DFT results

RbGaO2 (I-42d) by DFT-PBEsol (remark: without LO-TO splitting) -> highest optical phonon frequency at Γ 760 cm-1